First-principles data

Compound & Space group & Case & Method & Remark & Result & observed \\
\hline
AlCoFe & No. 156 & neutral Fe on the Co site (14-fold site), 36-atom simulation cell & PBEsol & - & near-Fermi-level density of states (DOS, window half-width ≈ 0.4 eV) 0.767 states/eV per atom; spin polarization P close to the Fermi level 5.45 %; total spin magnetic moment of the cell 27.14 Bohr magnetons; largest local magnetic moment (spin contribution) 2.510 Bohr magnetons & - \\
MgCd2S2Te & P3m1 & (11-20) surface, 4.2 Å film & PBEsol & - & surface formation energy 0.3 J m-2 & - \\
ZnNiPdSr (11-20) surface & No. 160 & 4.3 Å thick & HSE06 & - & computed VBM–CBM gap 0.0 eV & - \\
TiRu2PbO6 & No. 146 & Ga substitutional on Pb, 1-in-4 replacement & r2SCAN+rVV10 & - & near-Fermi-level density of states (DOS, window half-width ≈ 0.4 eV) 0.359 states/eV per atom; spin polarization P close to the Fermi level -58.78 %; total spin magnetic moment of the cell 7 Bohr magnetons; largest local magnetic moment (spin contribution) 0.676 Bohr magnetons & - \\
AgLi2FrS2 & No. 12 & - & WC & doubtful: it includes the strain energy of another functional's geometry & mixing energy relative to FrLi3S2 and FrAg3S2 in the P-3m1 structure -21.62 meV atom⁻¹ & - \\
3C-silicon carbide & No. 216 & W substitutional on Si, 1-in-27 replacement & MVS & - & total spin magnetic moment of the cell 2.027 Bohr magnetons; largest local magnetic moment (spin contribution) 1.363 Bohr magnetons & - \\
In3AgAs2Te2 & No. 115 & Sn substitutional on In (next to 2 As and 2 Te), 1-in-12 replacement & SCAN+rVV10 & doubtful: it includes the strain energy of another functional's geometry & substitutional energy 0.9 eV & - \\
Sn2CuPdLa (100) surface & No. 129 & 6.7 Å thick & HISS & - & electron work function 4.0 eV & - \\
Ca2MnI6 & - & Te substituting for I in a sheet, 1 in 24 & HSEsol & - & computed width of the largest electronic gap close to E_F 2.537 eV; computed ε(lowest unoccupied) − ε(highest occupied) 1.180 eV; total spin magnetic moment of the cell 19 Bohr magnetons; largest local magnetic moment (spin contribution) 4.555 Bohr magnetons & - \\
kyanite (Al2SiO5) & - & - & WC & doubtful: it includes the strain energy of another functional's geometry & formation energy per atom -3.0 eV atom⁻¹ & formation enthalpy = -617.4 kcal/mol (disthene (kyanite), 298 K) \\
RuVTa6 & No. 139 & W substitutional on vanadium, 1-in-4 replacement & vdW-DF3-opt1 & - & near-Fermi-level density of states (DOS, window half-width ≈ 0.4 eV) 0.902 states/eV per atom & - \\
SrPdRhGe2 & P4/nmm & neutral Sr vacancy, 30-atom cell, from the pure elements & HSE06 & doubtful: it includes the strain energy of another functional's geometry & formation energy E_f 3.6 eV & - \\
BiCuBaSe3 & No. 11 & - & r2SCAN & - & formation energy per atom -1.0 eV atom⁻¹ & - \\
VTi3C2N2 & No. 12 & - & mBEEF & - & near-Fermi-level density of states (DOS, window half-width ≈ 0.2 eV) 0.467 states/eV per atom & - \\
SnVS4 (001) surface & No. 14 & 12.4 Å thick & HSE12 & - & largest local magnetic moment (spin contribution) 1.773 Bohr magnetons & - \\
Cd2Hg3S3Se2 & Imm2 & (010) surface, 6.3 Å film & r2SCAN+D3(BJ)-ATM & - & electron affinity 4.5 eV & - \\